## marcasite-type nickel diantimonide
WC results
density of states within about 0.2 eV of the Fermi energy: 0.413 states/eV per atom

## V$_{6}$PN$_{2}$ [No. 149]
DFT (r2SCAN) results
density of states within about 0.2 eV of the Fermi energy: 0.593 states/eV per atom

## YPt$_{2}$Pb$_{2}$ intermetallic [No. 139]
DFT (PBE) results
density of states within about 0.2 eV of the Fermi energy: 0.592 states/eV per atom

## L10 NiCu
DFT (PBE) results
remark: doubtful
density of states within about 0.2 eV of the Fermi energy: 1.194 states/eV per atom

## Fe2C [Pnnm], spins ferromagnetic
WC results
density of states within about 0.2 eV of the Fermi energy: 0.812 states/eV per atom
electron spin polarization in an energy window around E$_{F}$: -50.40 %
maximum atom-resolved spin moment: 1.520 Bohr magnetons

## ordered CdS$_{0.5}$Se$_{0.5}$ [No. 166]
DFT (PBEsol) results
remark: doubtful
density of states within about 0.2 eV of the Fermi energy: 0.114 states/eV per atom

## NiCuAl$_{2}$ intermetallic [No. 123], +3% uniaxial strain along [001], other dimensions held
DFT (r2SCAN) results
density of states within about 0.2 eV of the Fermi energy: 0.218 states/eV per atom
⟨v$_{F}$⟩: 9.433 10⁵ m/s
energy difference ΔE with respect to the unstrained lattice: 5.986 meV/atom
uniaxial stress σ (positive in tension): 5.109 GPa

## RuNiSi4 [R-3m], at 5 GPa
DFT (r2SCAN) results
density of states within about 0.2 eV of the Fermi energy: 0.304 states/eV per atom

## Ag$_{3}$Hg intermetallic [No. 221], on the lattice of Ti3Hg
revPBE results
density of states within about 0.2 eV of the Fermi energy: 0.249 states/eV per atom
⟨v$_{F}$⟩: 13.40 10⁵ m/s

## copper indium telluride [No. 12], +1% biaxial strain in the (100) plane
RPBE results
density of states within about 0.2 eV of the Fermi energy: 0.659 states/eV per atom
⟨v$_{F}$⟩: 5.561 10⁵ m/s

## ordered Co$_{2}$In$_{0.5}$Ga$_{0.5}$ [No. 187]
DFT (PBEsol) results
density of states within about 0.2 eV of the Fermi energy: 1.681 states/eV per atom
electron spin polarization in an energy window around E$_{F}$: -64.71 %
maximum atom-resolved spin moment: 1.312 Bohr magnetons

## LuAuGe [P63mc], -0.5% uniaxial strain along [0001]
optB88-vdW results
remark: doubtful
density of states within about 0.2 eV of the Fermi energy: 0.152 states/eV per atom